Computed values

Q: What does PBEsol give for a film with its surfaces parallel to the (010) planes of Ge₃O₄ (thickness of about 12 Å, with substitution of the outermost O by S)?
A: The average nearest-neighbor distance is 1.976 Å, the thickness between the outermost atoms is 12.37 Å and the nearest-neighbour separation between a substitutional atom and the host film is 2.323 Å.